DFT results

Q: What does HSE06 give for interstitial H in amorphous In-Si-O with an In/Si atomic ratio of 14/1 (remark: a learned potential made the glass; not checked against measurements; some of its traps are shallow in r2SCAN, and may ionise in a larger cell)?
A: The inter-site SD of the energy change on going from the hydride to a hydroxyl beside two trapped electrons at net charge -1 is 0.33 eV.